Simulation summary

r²SCAN run on CaLaBi (space group I4/mmm) finished: cell volume per atom = 33.7 Å3/atom
r2SCAN+D4 run on MoSTe (space group I4̄m2, no. 119) finished: cell volume per atom = 22.4 Å3/atom
r²SCAN run on Mn6PdBi6 (space group P-62m) finished: cell volume per atom = 23.4 Å3/atom
r²SCAN run on Co4NiRh (space group Amm2) finished: cell volume per atom = 11.3 Å3/atom
r2SCAN+rVV10 run on BrI₂Pd (space group Fddd, no. 70) finished: cell volume per atom = 29.6 Å3/atom
r²SCAN run on Al₄MnPt₁₅ (space group P4/mmm, no. 123) finished: cell volume per atom = 14.8 Å3/atom
r2SCAN0 run on Cl₆Rb₂Th (space group P3̄m1, no. 164) finished: cell volume per atom = 32.0 Å3/atom
GGA-PBE run on Br₂Cl₄PtRb₂ (space group I4/mmm, no. 139) finished: cell volume per atom = 31.5 Å3/atom
r²SCAN run on N₇Na₇Re₂ (space group P1̄, no. 2) finished: cell volume per atom = 17.8 Å3/atom
r2SCAN+rVV10 run on InNdSb₂ (space group Cmcm, no. 63), spin polarization neglected finished: cell volume per atom = 30.3 Å3/atom
r2SCAN+rVV10 run on VPO₄·H₂O (space group C2/c, no. 15) finished: cell volume per atom = 9.5 Å3/atom
GGA-PBE run on thallous tungstate (space group C2, no. 5) finished: cell volume per atom = 21.6 Å3/atom
r2SCANh run on LiNSeTh (space group P4/nmm, no. 129) finished: cell volume per atom = 18.9 Å3/atom
HSE run on Mg₂N₃Sb (space group Cc, no. 9) finished: cell volume per atom = 13.4 Å3/atom
r²SCAN run on Co₄MnY (space group F4̄3m, no. 216) finished: cell volume per atom = 14.0 Å3/atom
r²SCAN run on Be₂Li (space group Fd3̄m, no. 227) finished: cell volume per atom = 10.2 Å3/atom
r²SCAN run on Cs₂Pd₃Se₄ (space group Fmmm, no. 69) finished: cell volume per atom = 29.6 Å3/atom
r²SCAN run on CaNi₂O₆Rh (space group C2, no. 5) finished: cell volume per atom = 12.0 Å3/atom
GGA-PBE run on B₂FeMn (space group P2₁/m, no. 11) finished: cell volume per atom = 8.2 Å3/atom
r2SCAN+U run on Cu2CrF9 (space group P-3c1) finished: cell volume per atom = 11.0 Å3/atom
GGA-PBE run on FeNiP₂S₂ (space group P2₁, no. 4) finished: cell volume per atom = 13.6 Å3/atom
r2SCAN+rVV10 run on AlCl₆Fr₃ (space group R3̄c, no. 167) finished: cell volume per atom = 36.7 Å3/atom
r²SCAN run on CsRbCo2O6 (space group Pmc21) finished: cell volume per atom = 17.8 Å3/atom
r²SCAN run on AsNYb₃ (space group Pm3̄m, no. 221) finished: cell volume per atom = 20.4 Å3/atom